DFT results

| crystal | theory | remark | result |
|---|---|---|---|
| lone Fe adatom on stepped Pd(111) at the B step (triangular microfacet) | transition-state theory on RPBE with PBEsol's prefactor | the same calculation in r2SCAN+rVV10 missed its lab check on barriers; the adatom is metastable, as it's lower once it enters or rearranges the surface; the slab's magnetism may be an artefact; only a scale, as the barrier is under 3 kT | intralayer hop rate per path on the terrace, 250 °C 2.2e+11 s⁻¹; intralayer hop rate per path on the terrace, 400 °C 4e+11 s⁻¹ |
| lone Co adatom at a step of Ag(100) whose edge runs along a close-packed row | transition-state theory on r²SCAN+rVV10 | this method missed its lab check on barriers | intralayer hop rate per path on the terrace, 25 °C 26 s⁻¹; intralayer hop rate per path on the terrace, 100 °C 4500 s⁻¹; intralayer hop rate per path on the terrace, 250 °C 1.6e+06 s⁻¹; intralayer hop rate per path on the terrace, 400 °C 4.1e+07 s⁻¹ |
| isolated W adatom on Ir(111) at an A step (square microfacet) | transition-state theory on r²SCAN+rVV10 | this method missed its lab check on barriers | intralayer hop rate per path on the terrace, 25 °C 27 s⁻¹; intralayer hop rate per path on the terrace, 100 °C 4500 s⁻¹; intralayer hop rate per path on the terrace, 250 °C 1.5e+06 s⁻¹; intralayer hop rate per path on the terrace, 400 °C 3.9e+07 s⁻¹ |
| lone Cu adatom on stepped Re(0001) at the B step (triangular microfacet) | transition-state theory on PBEsol with r²SCAN+rVV10's prefactor | the same calculation in r2SCAN+rVV10 missed its lab check on barriers; only a scale, as the barrier is under 3 kT | intralayer hop rate per path on the terrace, 400 °C 1.2e+11 s⁻¹ |
| a single Zn adatom at a B step (with a triangular microfacet) of Au(111) | transition-state theory on PBEsol with r²SCAN+rVV10's prefactor | the same calculation in r2SCAN+rVV10 missed its lab check on barriers | intralayer hop rate per path on the terrace, 25 °C 2e+10 s⁻¹; intralayer hop rate per path on the terrace, 100 °C 4.9e+10 s⁻¹ |
| lone Nb adatom at a step of Rh(100) whose edge runs along a close-packed row | transition-state theory on r²SCAN+rVV10 with PBEsol's prefactor | this method missed its lab check on barriers; the program warned about an electronic state; the slab's magnetism may be an artefact | intralayer hop rate per path on the terrace, 25 °C 2.6e-07 s⁻¹; intralayer hop rate per path on the terrace, 100 °C 0.0017 s⁻¹; intralayer hop rate per path on the terrace, 250 °C 37 s⁻¹; intralayer hop rate per path on the terrace, 400 °C 9600 s⁻¹ |